Calculated properties

MnPd2Ga [Fm-3m] by r²SCAN -> enthalpy of formation -0.60 eV per atom; vs experiment: formation enthalpy -218 kJ/mol (L21)